First-principles data

HSE06 on r2SCAN geometries gives an O atom (neighbours Ga at 1.82 Å (which has 4 O), Ga at 1.86 Å (4 O), Zn at 1.96 Å (4 O); 3.9 Å from the defect) at an O vacancy with one H 2.3 Å away (charge -1; as H on metal; the missing O was bonded to 2 Ga and 1 Zn; the metals nearest to the vacant site are Zn at 1.2 Å, Ga at 1.7 Å, Ga at 2.5 Å, Ga at 3.0 Å and Ga at 3.1 Å) in amorphous Ga-Zn-O with Ga:Zn = 2:1 (remark: such values missed their lab check; a learned potential made the glass; metals trap two of the electrons) a quadrupole coupling C_Q of ¹⁷O of 4.12 MHz and a field-gradient asymmetry η of 0.43.

DFT (PBEsol) predicts that Ni at the coincidence interface of Rh(111) with N-terminated WC-type TaN(0001) (one solute atom per 1.00 nm², matched at 16:13 surface cells, rotated by 13.9°, TaN strained by 1.5% and 1.5%) (remark: the same calculation in r2SCAN missed its lab check; an idealized interface, with no sites tried inside the TaN; the fracture surfaces are metastable) has a Rice-Wang change in the work of separation per solute atom (negative if embrittling) (solute on the TaN fracture surface) of 0.20 eV.

r2SCAN on r2SCAN+rVV10 geometries gives a surface C atom (bonded to 3 H, and to F of the adsorbate; 2.6 Å above the adsorbate-free surface's top heavy atom) beside reacted F2 (split into CH3F (with CH3 from the slab, with no bond to the surface) and F (on Si)) on CH₃–Si(111) with 100% coverage of the atop sites (0.87 nm⁻² coverage) (remark: other products may be lower) a Bader charge of C (ground state) of 0.54 e and a Bader charge of C (with the core hole, counting its charge) of -0.44 e.

HISS gives Zr-site Ba (BaZr) in m-O₂Zr (total magnetic moment 1 μB for q = +1 and 0 μB for q = 0) (remark: the same atoms are lower as another defect; such values missed their lab check) a relaxation energy (charge +1, from the geometry of charge 0) of 1.36 eV, a Huang Rhys factor (charge +1, from the geometry of charge 0) of 31, an effective phonon energy (charge +1, along the +1/0 configuration coordinate) of 39 meV, a relaxation energy (charge 0, from the geometry of charge +1) of 1.51 eV, a Huang Rhys factor (charge 0, from the geometry of charge +1) of 33 and an effective phonon energy (charge 0, along the +1/0 configuration coordinate) of 41 meV.

ωB97X-D3(BJ) gives the gas-phase ligand exchange Sn(N(CH3)2)4 + Al(CH3)3 → Sn(N(CH3)2)3(CH3) + Al(N(CH3)2)(CH3)2 a Sn-N distance (reacting bond in the first reactant) of 2.01 Å, a Sn-N Mayer bond order (reacting bond in the first reactant) of 0.87, a Hirshfeld charge on the Sn in the first reactant of 0.66 e, a Al-C distance (reacting bond in the second reactant) of 1.96 Å, a Al-C Mayer bond order (reacting bond in the second reactant) of 1.05 and a Hirshfeld charge on the Al in the second reactant of 0.59 e.

HSE06-D3(BJ)//r2SCAN+rVV10 predicts that the reaction N-H* + SiHMe(OEt)2 → N-SiHMe(OEt)* + EtOH (first ligand exchange) on β-Si₃N₄(0001) slab with 6.0 NH₂ and 6.0 NH surface sites per nm² (1.50 nm² surface cell) has a lowest unoccupied level of the slab (after the step, with any gaseous product gone, relative to vacuum) of -0.65 eV.

PBEsol on r2SCAN geometries gives Mg on Sc's site in ScAl (Pm-3m) (remark: not checked against measurements) a solution energy (against bulk Mg and bulk Sc) of 0.89 eV.

r2SCAN on HSE06 geometries gives a Fe–N defect pair (FeGa–NO) in β-Ga₂O₃ (charge +1, spin 5/2, on the Ga site with 6 O at a mean 2.00 Å and the O site with 3 Ga at a mean 1.87 Å, about Cs symmetry, nucleus: Ga with 3 O at 1.83 to 1.86 Å and 1 N at 1.96 Å, 3.39 Å from the atom with the most spin, mean of 2 alike) a quadrupole coupling eQVzz/h of ⁶⁹Ga of -20.4 MHz and a net spin on the atom (in its Voronoi cell) of 0.005 electrons.

transition-state theory on PBEsol with r2SCAN+rVV10's prefactor predicts that a single Co adatom on a coherently strained Pt bilayer on a substrate of Ru(0001) (remark: not checked against measurements; the adatom is metastable, as it's lower once it enters or rearranges the surface; the added element's arrangement is assumed) has a rate per path of hopping in the easiest direction (25 °C) of 4.4e+08 s⁻¹, a rate per path of hopping in the easiest direction (100 °C) of 2.5e+09 s⁻¹, a rate per path of hopping in the easiest direction (250 °C) of 1.8e+10 s⁻¹ and a rate per path of hopping in the easiest direction (400 °C) of 5.3e+10 s⁻¹.

LAK on r2SCAN geometries gives an O atom (bonded to 2 In and 1 Ga at 1.83 to 2.22 Å) in amorphous In-Ga-O with In:Ga = 1:1 (defect-free, melt-quenched sample 5) (remark: such values missed their lab check; a learned potential made the glass) a quadrupole coupling C_Q of ¹⁷O of 5.08 MHz.

LAK on r2SCAN geometries gives an O atom (bonded to 2 In and 1 Ga at 1.85 to 2.21 Å) in amorphous In-Ga oxide (In:Ga = 1:2) (defect-free, quenched sample 6) (remark: such values missed their lab check; a learned potential made the glass; the sign means little, as η is near 1) a quadrupole coupling C_Q of ¹⁷O of 5.37 MHz.

HSE06 on r2SCAN+rVV10 geometries predicts that a substrate-free HfO₂ film with a thickness of 8 cation layers, cut parallel to the (011) plane of the polar Pca21 crystal (polar axis c, 1 × (O²⁻ onto the positive side, O²⁻ off the negative side) per 37 Å² cell) (remark: not checked against measurements; the bare film is only metastable; it may have no barrier to the lower form; only metastable) has a change in ionisation energy from the bare film (from the bulk band edge, mean of both faces) of 0.14 eV.